Formula, Symmetry, System, Theory, Density of states within about 0.2 eV of the Fermi level [states/eV per atom]
intermetallic Pd4AuCu(101), P4/mmm, 10.7 Å thick film, LDA, 1.401